DFT results

HfCp(NMe2)3 adsorbed on bare NiAl(110), coverage 1.08 per nm², intact / rev-vdW-DF2 / closest bonding distance of adsorbate N to surface Al: 2.11 angstrom